Calculated properties

With r2SCAN on HSE06 geometries, we obtain for Rh on Zn's site in wurtzite ZnO (P63mc) (charge 0, spin 3/2, about C3v symmetry, nucleus: Zn with 4 O at 1.96 to 1.98 Å, 3.24 Å from the atom with the most spin, mean of 3 alike) a quadrupole coupling eQVzz/h of ⁶⁷Zn of 3.16 MHz and a net spin on the atom (in its Voronoi cell) of 0.003 electrons. With optB88-vdW//rev-vdW-DF2, we obtain for CO* on Ir(111) at a CO precoverage of 7.8 nm⁻² (cell cross-section 1.03 nm^2) (remark: the same calculation in rev-vdW-DF2 missed its lab check on clean surfaces; the layer rearranges into a higher form than its reference, and a lower one may exist) an adsorption energy (negative if bound) of -1.61 eV and a change in adsorption energy from the clean surface (positive if weaker) of 0.53 eV. Calculations on the product complex for the gas-phase ligand-exchange reaction TaF5 + In(CH3)3 → Ta(CH3)F4 + In(CH3)2F (S = 0) with PBE0-D3(BJ)//ωB97X-D3(BJ) (remark: not checked against measurements) yield an enthalpy at 298 K relative to the separated reactants of -98.8 kJ/mol. Calculations on F in an interstitial position complexed with F in an interstitial position in alpha-Ge (at the measured lattice, charge 0, C2h symmetry, local vibrational mode: the highest of 4, shared by the defect's F and F) with DFT-r2SCAN (remark: the cell may be too small) yield a share of the mode's kinetic energy (on one of the defect's two F) of 0.49, a share of the mode's kinetic energy (on the other of the defect's two F) of 0.49 and an angle of the motion from a ⟨111⟩ direction (for the other of the defect's two F) of 20 degrees. Calculations on a bilayer of HfSSe (S-Hf-Se from the bottom) on GaSe midway between AbbA BaC and AbbA CbA stacking (stacking written from the bottom layer up, anion sites capitalized, lattice mismatch fully accommodated by strain) with r2SCAN+rVV10 (remark: not checked against measurements) yield an energy relative to AbbA BaC stacking of 8.74 meV per unit cell, an interlayer spacing between the facing atomic planes of 3.295 Å and an electrostatic potential step (vacuum above minus below) of -93.2 mV. With HSE06-D3(BJ) on r2SCAN+rVV10 geometries, we obtain for a bilayer of HfSSe (Se-Hf-S from the bottom) on HfSSe (S-Hf-Se from the bottom) in AbC BcA stacking (stacking written from the bottom layer up, anion sites capitalized) (remark: not checked against measurements; sensitive to the layer spacing, which this method didn't relax) an energy relative to AbC AbC stacking of 36.62 meV per unit cell. Calculations on the reaction As4(g) → As4* (adsorption of a growth species) on clean c(4×4)β surface of AlAs(001) (slab area 1.28 nm² per cell) with r2SCAN+rVV10 (remark: not checked against measurements) yield an adsorption energy (negative if bound) of -0.58 eV. Calculations on GaSb:Ge (F-43m, N_Ge = 2.7×10²⁰ cm⁻³, 1.56% of Sb sites) (periodically repeated neutral impurity, at the pure host's r2SCAN+rVV10 lattice constants, SOC not included) with LAK on r2SCAN geometries (remark: not checked against measurements) yield a Fermi level below the valence band edge of 0.162 eV and a Fermi level below the conduction band edge of 0.901 eV. Calculations on the band of the symmetric C-H stretch of CH3 bonded to Ga (one mode per cell) at the reacting site before the step AlMe2* → AlMe* + Me* (earlier: AlMe3 monomer dissociates at its bond to Me) on bare amorphous InGaZnO4 (supercell cross-section 1.2 nm²) with DFT-PBEsol (remark: not checked against measurements; one small patch, and a learned potential made the glass) yield an infrared intensity (per cell, field normal to the surface) of 0.7 km/mol. With r2SCAN+rVV10, we obtain for the reaction Si-O + HBr → Si-Br + H-O of one molecule with one Si-O bond in amorphous-phase La2Si2O7 (for one 1.68 Å Si–O bond chosen for a low-energy transition state, attacked Si bonded to 4 O, leaving O bonded to 2 Si and 1 La at 115° and 122° to that bond) (remark: this method missed its lab check on reaction energies; a learned potential made the glass; other bonds change too; the search is unsure in glasses with a metal; the molecule splits at another bond first) a reaction energy (from the free gas and the empty glass, negative if favourable) of 0.72 eV. With TASK, we obtain for near-interfacial O_i defect in an a-ZrO2/a-Al2O3 stack (site 2.7 Å deep on the a-Al2O3 side of interface 1, coordination 1 Al + 1 O for q = +2, 2 Al + 1 Zr for q = -2) (remark: one site in one model; the same calculation in HSE06 missed its lab check) a transition level above valence band of amorphous ZrO2 (+2/0) of 0.44 eV. Calculations on the etch step (*O)3SiF + HF(g) + HF(g) → (*O)2SiF2 + *OH + HF(g) (HF breaking the Si-O back bond, with a second HF as the proton's relay) on amorphous SiO2 slab with an areal density of 4.1 OH per nm² (Si site with initial d(Si–F) = 1.59 Å and d(Si–O) = 1.60, 1.62, 1.63 Å, 1.45 nm² supercell) with RPBE//r2SCAN+rVV10 (remark: not checked against measurements; one patch of a glass that a learned potential made; one site of one small amorphous model; the reference surface relaxed to a lower form; the surface is metastable, as it has a lower form) yield a co-adsorption energy of both molecules before reaction (negative if bound) of -0.77 eV, a reaction energy (from the separated reactants to the separated products) of -0.77 eV, a reaction energy (from the separated reactants to the separated products, at the best site found) of -1.30 eV and a reaction energy (from the separated reactants to the adsorbed products, before desorption) of -0.96 eV. With DFT-r2SCAN, we obtain for S on As's site next to a vacancy of As in zinc-blende GaAs (F-43m) (net spin 0 μB at charge +2 and 1 μB at charge +1) (remark: one charge is never the lowest (negative U); the pair isn't bound at some charges; the carrier changes its orbital on the way; one vibration describes it poorly; from an extrapolated curve; such barriers missed their lab check, and real ones can be far lower) a classical capture barrier from the configuration-coordinate curves (electron capture at charge +2) of 0.00 eV. Calculations on Fe replacing Ge in argutite (GeO2) (spin state with total moment 2 μB for defect charge 0 and 3 μB for defect charge -1, metastable form of the defect at charge -1) with r2SCAN + one-dimensional multiphonon theory with HSE06 coupling (remark: a lower electronic state was found; depends on where the coupling is taken; such values missed their lab check badly, and real capture can be far faster) yield a direct multiphonon capture cross-section at 300 K (electron capture at charge 0) of 1.9e-18 cm². With DFT-PBEsol, we obtain for Sb5 cluster adsorbed on clean MgO(100) (non-reacted adsorption configuration) (remark: the same calculation in r2SCAN+rVV10 missed its lab check; the flat form isn't level) an energy of the heaped or upright form less the flat-lying form of -0.53 eV. Calculations on a free-standing (0001) nanofilm (thickness 0.67 nm) of hexagonal Re (P63/mmc) (conduction along [11-20] at 300 K, 3 atomic planes thick) with RPBE on rescaled r2SCAN geometries (remark: not checked against measurements) yield a ballistic conductance per width of 15.5 G₀/nm, a ballistic conductance per cross-sectional area of 1.78 ×10¹⁵ S/m², a ratio to the bulk's ballistic conductance per area of 1.61 and a ratio to the bulk's conductivity (at the same constant relaxation time) of 1.63.